crystal; system; functional; remark; emission peak energy for radiative electron capture in charge state -1 [eV]
zircon-type ZrSiO4; substitutional Cd impurity at the Zr site; r2SCAN with HSE06 band edges + a polaron self-interaction correction; "a charge may not be stable; such peaks were too low in GaN"; 3.96